First-principles data

r²SCAN+rVV10 run on La3Au3Bi4 (space group I-43d) finished: energy above hull = 0.0 meV/atom, cohesive energy = 4.38 eV/atom, density = 11.1 g/cm³, formation energy with spin-orbit coupling = -0.929 eV/atom
r²SCAN+U+rVV10 run on YCu2Br6 (space group C2/c) finished: volume = 29.2 Å³/atom
DFT-r2SCAN run on La2Cu2Si3 (space group Cmcm) finished: electrons per atom (filled shells, La 5d) = 2.4, band centre from the Fermi level (filled shells, La 5d) = -2.75 eV, electrons per atom (filled shells, La 4f) = 0.2, band centre from the Fermi level (filled shells, La 4f) = -2.08 eV, electrons per atom (filled shells, Cu 3d) = 9.7, band centre from the Fermi level (filled shells, Cu 3d) = -3.27 eV
DFT-r2SCAN run on SrCu2Ga2 (space group I4/mmm) finished: quadrupole coupling size (Cu) = 5.98 MHz, highest NQR line (Cu) = 2.99 MHz, field gradient Vzz (Ga) = -3.37 ×10²¹ V/m², field gradient's asymmetry (Ga) = 0.00, quadrupole coupling size (Ga) = 13.9 MHz, highest NQR line (Ga) = 6.96 MHz
r²SCAN+rVV10 run on Fr2AuAsCl6 (space group Fm-3m) finished: energy above hull = 91 meV/atom, density = 5.52 g/cm³, formation energy with spin-orbit coupling = -1.328 eV/atom
DFT-r2SCAN run on Ba3LaAu4 (space group P4/mmm) finished: states at Fermi level with spin-orbit coupling = 0.77 per eV per atom
DFT-r2SCAN run on Fe2TaIn (space group Fm-3m) finished: states at the Fermi level = 0.36 per eV per atom
GW (G₀W₀@r²SCAN) run on TmBi2O4Cl (space group P4/mmm) (remark: 4f levels left out) finished: calculated least direct gap = 3.15 eV, quasiparticle weight at valence top = 0.78, quasiparticle weight at conduction bottom = 0.83, calculated band gap with spin-orbit coupling = 2.80 eV, calculated least direct gap with spin-orbit coupling = 3.00 eV